Calculated properties

orthorhombic CaMg4Pd (space group Cmcm) by DFT-PBEsol => theoretical density 3.02 g/cm^3, N(EF) 0.41 per eV per atom
hexagonal ScAuSi (space group P-6m2) by DFT-r2SCAN => theoretical density 8.46 g/cm^3, crystal binding energy relative to isolated atoms 4.84 eV atom⁻¹, N(EF) 0.116 per eV per atom
B1 lithium hydride by DFT-r2SCAN => theoretical density 0.82 g/cm^3, energy above the convex hull of competing phases -133 meV/atom; vs observed: density 0.78 g/cm³ (cubic, 298 K)
trigonal PtTeSe (space group P-3m1) by r2SCAN+D4 => theoretical density 9.52 g/cm^3, energy above the convex hull of competing phases 34 meV/atom, N(EF) 0.32 per eV per atom
cubic CuZn (space group P2_13) by DFT-PBEsol => theoretical density 8.47 g/cm^3, N(EF) 0.30 per eV per atom; vs observed: CuZn (zhanghengite, Pm-3m): density 8.32 g/cm³ (calculated from X-ray cell)
rhombohedral Ca3B2N4 (space group R-3) by DFT-r2SCAN => theoretical density 2.60 g/cm^3, energy above the convex hull of competing phases 23 meV/atom, crystal binding energy relative to isolated atoms 5.54 eV atom⁻¹; vs observed: Ca3B2N4 (β, cubic, Im-3m): density 2.511 g/cm³ (calculated from X-ray cell)
LiNi3N (space group Pm-3m) by DFT-r2SCAN => theoretical density 6.38 g/cm^3, energy above the convex hull of competing phases 33 meV/atom, crystal binding energy relative to isolated atoms 4.21 eV atom⁻¹, N(EF) 0.56 per eV per atom
hexagonal KBaSb (space group P6_3/mmc) by r2SCAN+rVV10 => theoretical density 4.32 g/cm^3, crystal binding energy relative to isolated atoms 3.01 eV atom⁻¹
orthorhombic Na2ZnBr4 (space group Pmn2_1) by DFT-PBEsol => theoretical density 3.42 g/cm^3
rhombohedral BaPb2Bi2Sb2 (space group R-3m) by r2SCAN+rVV10 => theoretical density 7.97 g/cm^3, energy above the convex hull of competing phases 3 meV/atom, crystal binding energy relative to isolated atoms 3.15 eV atom⁻¹, N(EF) 0.03 per eV per atom
SrTiF6 (space group R-3) by DFT-r2SCAN => theoretical density 4.09 g/cm^3, crystal binding energy relative to isolated atoms 5.40 eV atom⁻¹
orthorhombic RbMgAlF6 (space group Imma) by DFT-r2SCAN => theoretical density 3.37 g/cm^3, energy above the convex hull of competing phases -20 meV/atom, crystal binding energy relative to isolated atoms 4.99 eV atom⁻¹
half-Heusler HfPtSn by DFT-r2SCAN => theoretical density 12.80 g/cm^3, energy above the convex hull of competing phases -231 meV/atom, crystal binding energy relative to isolated atoms 6.19 eV atom⁻¹
trigonal Ni2AlGe2 (space group P-3m1) by DFT-r2SCAN => theoretical density 6.94 g/cm^3, energy above the convex hull of competing phases 151 meV/atom, crystal binding energy relative to isolated atoms 4.36 eV atom⁻¹, N(EF) 0.56 per eV per atom
rhombohedral copper(II) sulfide (space group R-3m) by DFT-PBEsol => theoretical density 4.77 g/cm^3, N(EF) 0.56 per eV per atom; vs observed: CuS (covellite, P63/mmc): density 4.671 g/cm³ (synthetic)
trigonal Cs2GeV2O8 (space group P-3) by r2SCAN+rVV10 => theoretical density 4.06 g/cm^3, energy above the convex hull of competing phases 64 meV/atom, crystal binding energy relative to isolated atoms 5.31 eV atom⁻¹